Simulation summary

| Crystal | Space group | Theory | Remark | Energy of mixing ΔE_mix (reference states: HgGa2Se2 and HgAl2Se2, both in space group C2/m) [meV atom⁻¹] |
|---|---|---|---|---|
| HgAlGaSe2 | C2/m | PBE0+SOC | doubtful: it relaxed to a cell whose proportions differ from the given one's by over 8% | -13.02 |